When CuNiFe2Er2Tb2C4 (space group P-4m2) is calculated with r2SCAN meta-GGA, the density ρ is 8.43 g cm⁻³, the formation energy with respect to competing phases is 31 meV atom⁻¹ and the electronic DOS g(E_F) is 0.26 per eV per atom.
When Ru2CaO5 (space group P42/mnm) is calculated with HSE06 hybrid DFT, the maximum atomic magnetic moment μ_max is 1.12 μB, the volume magnetization μ_0M is 0.00 T and the energy change from FM to the most stable non-FM ordering is -106 meV per magnetic atom.
We ran r2SCAN meta-GGA on Mg2MnRuN4 (space group P4/mmm) and found that its cell volume per atom is 9.4 Å^3/atom.
We ran r2SCAN+rVV10 on AgSc2O6P (space group Pna21) and found that its density ρ is 4.64 g cm⁻³, its formation energy with respect to competing phases is 76 meV atom⁻¹ and its cohesive energy is 6.09 eV/atom.
We ran DFT (PBEsol) on the (101) face of CdPd2Ni (space group P4/mmm) and found that its surface energy γ is 1.56 J/m2.
When Al2CuB2 (space group P4/mbm) is calculated with DFT (PBEsol), the bulk modulus K is 162 GPa.
We ran r2SCAN meta-GGA on Gd2MgO4 (space group Cmce) and found that its density ρ is 7.19 g cm⁻³, its formation energy with respect to competing phases is 162 meV atom⁻¹ and its cohesive energy is 6.36 eV/atom.
When Nb2LaO6 (space group Pnma) is calculated with r2SCAN meta-GGA, the cell volume per atom is 13.1 Å^3/atom.
When CoBiSrSbO6 (space group Pc) is calculated with r2SCAN+U, the density ρ is 7.37 g cm⁻³ and the formation energy with respect to competing phases is 13 meV atom⁻¹.
We ran r2SCAN meta-GGA on CoLuC (space group P4/nmm) and found that its bulk modulus K is 129 GPa.
We ran r2SCAN meta-GGA on BeSc2SiO6 (space group P21/c) and found that its shear modulus μ is 111 GPa and its tensile modulus is 287 GPa.
We ran r2SCAN meta-GGA on PbWS4 (space group I41/a) and found that its ε_elec from r2SCAN is 9.92.
When HgGeTe (space group P3m1) is calculated with r2SCAN+rVV10, the cell volume per atom is 27.1 Å^3/atom.
We ran r2SCANh on CrCaSb (space group P4/nmm) and found that its theoretical smallest valence-to-conduction band separation at the same k-point is 0.74 eV, its density ρ is 4.73 g cm⁻³ and its formation energy with respect to competing phases is -46 meV atom⁻¹.
We ran r2SCAN meta-GGA on RuMoHf (space group P4mm) and found that its net magnetic moment μ is 0.00 μB per atom.
When Au2O3Se3S (space group P21) is calculated with r2SCAN+rVV10, the ΔE_f is -0.51 eV/atom.